Computed values

Within DFT (r2SCAN), Ta2HfGaN2 (P63/mmc) is found to have an average interband contribution to Im(ε) in the 800–2500 nm range of 26.
Within DFT (r2SCAN), AmCm(PO4)2 (I-4m2) is found to have an electron band mass of 48.00 m_e.
Within r²SCAN+U, MoP2O7 (C2/c) is found to have a local magnetic moment on Mo of 1.13 Bohr magnetons.
Ir3RuY2P4 (P-4m2) was studied in DFT (r2SCAN), where its unscreened plasma frequency equals 3.81 eV, its RMS Fermi velocity equals 5.05 ×10⁵ m/s, its resistivity–mean free path product (ρλ) equals 18.3 ×10⁻¹⁶ Ω m², its smallest intraband plasma frequency equals 2.42 eV, its ħω_p (max) equals 4.34 eV and its ρλ along the most favorable axis equals 14.2 ×10⁻¹⁶ Ω m².
Fr2LiMoF6 (Fm-3m) was studied in r²SCAN+U, where its average Bader charge of Fr equals 0.94 e, its average Bader charge of Li equals 0.95 e, its average Bader charge of Mo equals 2.14 e and its average Bader charge of F equals -0.83 e.
Within DFT (r2SCAN), Ir6Zr2B (P4/mmm) is found to have a DOS at the Fermi level of 0.37 per eV per atom.
Within DFT (r2SCAN), Sn2Cd2K3Cs (Pm) is found to have a DOS effective mass m_d* of the conduction band of 0.87 m_e, an effective density of states at the conduction band edge at 300 K of 2e+19 cm^-3, a ΔE to next CB of 0.69 eV, a hole effective mass of 1.4 m_e, a valence-band density-of-states effective mass of 2.1 m_e and a N_V (300 K) of 7.8e+19 cm^-3.
SnZnSc2 (P4/mmm) was studied in DFT (r2SCAN), where its unscreened plasma frequency equals 3.96 eV, its RMS Fermi velocity equals 4.59 ×10⁵ m/s, its resistivity–mean free path product (ρλ) equals 17.0 ×10⁻¹⁶ Ω m², its smallest intraband plasma frequency equals 3.53 eV, its ħω_p (max) equals 4.16 eV and its ρλ along the most favorable axis equals 15.6 ×10⁻¹⁶ Ω m².
Within r²SCAN+rVV10, HTeO3 (Pna21) is found to have a shear elastic modulus of 35.3 GPa, a modulus of elasticity of 85.5 GPa, a negative ratio of transverse to axial strain of 0.21, a density of 5.15 g/cm³, a bulk modulus (K) of 48.5 GPa and a universal anisotropy index A^U of 0.22.
IrRuAcGe2 (I-4m2) was studied in DFT (r2SCAN), where its average Bader volume of Ac equals 23.7 Å^3, its average Bader volume of Ru equals 18.8 Å^3, its average Bader volume of Ir equals 21.8 Å^3 and its average Bader volume of Ge equals 17.2 Å^3.
BaSrPd2Ga2 (P-3m1) was studied in DFT (r2SCAN), where its Im ε_inter at ħω = 3 eV equals 5.7 and its Im ε_inter at ħω = 5 eV equals 2.6.
In2FeK3O6 (C2/m) was studied in r²SCAN+U, where its volume equals 13.8 Å^3/atom.
Within DFT (r2SCAN), In2Pd4YLa (P-6m2) is found to have an EFG V_zz (In) of 18.1 ×10²¹ V/m², an EFG asymmetry (In) of 0.00, an abs(C_Q) for In of 337 MHz and a max. NQR freq. (In) of 56.2 MHz.
Sc4HfZr3 (Pmn21) was studied in DFT (r2SCAN), where its DOS at E_F with SOC equals 1.20 per eV per atom and its E_coh (SOC) equals 4.85 eV atom⁻¹.
Within r²SCAN+rVV10, C6H6BIO2 (P-1) is found to have a computed minimum vertical gap between the valence and conduction bands of 3.51 eV and a computed E_g (with SOC) of 3.47 eV.
ZnLaCaGe (F-43m) was studied in DFT (r2SCAN) (remark: metallic, and in good metals electrons carry most of the heat), where its B/G ratio equals 1.75, its longitudinal speed of sound equals 4.19 km/s, its transverse speed of sound equals 2.38 km/s, its average sound velocity equals 2.65 km/s, its T_Debye equals 269 K and its κ_L,min equals 0.58 W/m-K.
Within r²SCAN+U, NiMgTl2F6 (Fm-3m) is found to have a distance between the nearest magnesium and fluorine atoms of 2.03 Å, a distance between the nearest nickel and fluorine atoms of 2.05 Å and a distance between the nearest thallium and fluorine atoms of 2.89 Å.
CaLaPt8B2 (P6/mmm) was studied in DFT (r2SCAN), where its resistivity × MFP, worst axis equals 30.2 ×10⁻¹⁶ Ω m².
Within DFT (r2SCAN), NbV4Ni4P4 (I4/m) is found to have a 4d-projected electron count per Nb site in the occupied bands of 4.5, an occupied Nb 4d band center relative to the Fermi level of -2.95 eV, a 3d-projected electron count per V site in the occupied bands of 4.1, an occupied V 3d band center relative to the Fermi level of -2.20 eV, a 3d-projected electron count per Ni site in the occupied bands of 8.8 and an occupied Ni 3d band center relative to the Fermi level of -2.50 eV.
SnSr2Sb2 (P4/mbm) was studied in r²SCAN+rVV10, where its Im ε_inter at ħω = 3 eV equals 13 and its Im ε_inter at ħω = 5 eV equals 5.6.
Ag3SeS (P-1) was studied in DFT (r2SCAN), where its volume equals 21.7 Å^3/atom.
Sr2BiF8 (Immm) was studied in DFT (r2SCAN), where its average Bader volume of Sr equals 16.2 Å^3, its average Bader volume of Bi equals 13.8 Å^3 and its average Bader volume of F equals 13.4 Å^3.
CuPd2Ge (Cmcm) was studied in DFT (r2SCAN), where its perceptual lightness L* equals 78, its a* value equals -1, its CIELAB b* (+ yellow, − blue) equals 5 and its chroma C* equals 5.
In6BaGe2 (P4/mmm) was studied in DFT (r2SCAN), where its dip position in the reflection spectrum equals 480 nm and its reflectance at the dip equals 72 %.